When Ge3 Pd1 Pt5 (Amm2, no. 38) is calculated with r2SCAN+SOC (remark: doubtful: the cell and its end members may not have kept one structure), the E_mix (ref. Pt₂Ge and Pd₂Ge, both P-62m) is -23.14 meV per atom.